Simulation summary

LDA predicts that Y₆PdPtAg₄ (space group I4/mmm) (remark: doubtful: it includes the strain energy of another functional's geometry) has a formation energy referenced to the P4/mmm phases of Y₃PdAg₂ and Y₃PtAg₂ of -3.440 meV atom⁻¹.